Crystal	Symmetry	Case	Functional	Result
GaBPSb	Cm	neutral Sb vacancy (site 2 of 3), 24-atom cell	rev-vdW-DF2	density of states within about 0.4 eV of the Fermi level 0.158 states/eV per atom
MnCo2Ge	Fm-3m	iridium-for-manganese substitution, doped with 12.5% iridium	r2SCAN	density of states within about 0.4 eV of the Fermi level 0.351 states/eV per atom; spin polarisation near the Fermi level 37.33 %; net spin moment of the cell 41.91 μB; largest spin moment on one atom 3.377 μB